Crystal, Symmetry, Case, Theory, Remark, Result, measured
Cu2ZrTe3, C2/m, at 6 GPa, HSEsol, -, density of electronic states g(E) within roughly 0.4 eV on either side of the Fermi level 0.061 states/eV per atom, -
tetragonal Sc4ZrZn, "P4/mmm, #123", -, BEEF-vdW, -, density of electronic states g(E) within roughly 0.4 eV on either side of the Fermi level 1.381 states/eV per atom, -
L10 MnPd, "P4/mmm, #123", "biaxially strained by +1% in the (001) plane, cell otherwise fixed", DFT (r2SCAN), -, density of electronic states g(E) within roughly 0.4 eV on either side of the Fermi level 0.322 states/eV per atom; frequency of the highest optical mode at Γ in the computed cell 203.3 cm-1; largest local spin magnetic moment μ_spin 4.281 μB; ΔE vs. the undeformed cell 2.496 meV/atom; mean in-plane normal stress in the tension-positive convention 2.615 GPa, "unstrained MnPd (CuAuI type, P4/mmm): ordered moment 4.4 μB (for Mn, 298 K, neutron diffraction)"
Pt3SiGe, Cmcm, -, hybrid DFT (HSE06), -, density of electronic states g(E) within roughly 0.4 eV on either side of the Fermi level 0.294 states/eV per atom; frequency of the highest optical mode at Γ in the computed cell 363.6 cm-1, -
monoclinic V2SiGe, "P21, #4", -, rMGGAC, "doubtful: the run may have ended in a false, metastable or unconverged electronic or spin state", density of electronic states g(E) within roughly 0.4 eV on either side of the Fermi level 0.550 states/eV per atom, -
trigonal Nb5WC3N3, "P3m1, #156", -, MS0, -, density of electronic states g(E) within roughly 0.4 eV on either side of the Fermi level 0.341 states/eV per atom, -
Cd2SnHgS2Te2, Cm, -, DFT (LDA), -, density of electronic states g(E) within roughly 0.4 eV on either side of the Fermi level 0.109 states/eV per atom, -
rhombohedral In5Ga2As3Bi4, "R3m, #160", with the lattice vectors of In5Ga2As3Sb4, DFT (PBEsol), -, density of electronic states g(E) within roughly 0.4 eV on either side of the Fermi level 0.129 states/eV per atom, -
tetragonal Pd2Si, "P4/nmm, #129", -, DFT (r2SCAN), -, density of electronic states g(E) within roughly 0.4 eV on either side of the Fermi level 0.159 states/eV per atom, -
Zr2CrPt, Cmmm, -, BLYP, -, density of electronic states g(E) within roughly 0.4 eV on either side of the Fermi level 0.831 states/eV per atom; spin polarization around the Fermi energy -22.04 %; largest local spin magnetic moment μ_spin 0.613 μB, -
orthorhombic TaNbAsP, "Imm2, #44", -, optPBE-vdW, -, density of electronic states g(E) within roughly 0.4 eV on either side of the Fermi level 0.238 states/eV per atom, -
Cu4Ni2Sn3Sb3, R32, -, DFT (PBEsol), -, density of electronic states g(E) within roughly 0.4 eV on either side of the Fermi level 0.401 states/eV per atom; shear modulus (VRH average) 40.74 GPa; E_Hill 108.2 GPa; frequency of the highest optical mode at Γ in the computed cell 249.4 cm-1; Ni2SnSb–Cu2SnSb mixing energy (P-6m2 endmembers as reference) 2.468 meV/atom; Poisson's ratio (Hill) 0.328, -
trigonal AlB2N2P, "P3m1, #156", -, DFT (LDA), -, density of electronic states g(E) within roughly 0.4 eV on either side of the Fermi level 0.073 states/eV per atom, -
orthorhombic Ba3Mg4O7, "Immm, #71", -, DFT (PBEsol), -, density of electronic states g(E) within roughly 0.4 eV on either side of the Fermi level 0.088 states/eV per atom, -
hexagonal Ti3Bi, "P63/mmc, #194", -, DFT (LDA), -, density of electronic states g(E) within roughly 0.4 eV on either side of the Fermi level 1.407 states/eV per atom, -
rhombohedral Pd3Se2, "R32, #155", -, r2SCAN+SOC, -, density of electronic states g(E) within roughly 0.4 eV on either side of the Fermi level 0.380 states/eV per atom, -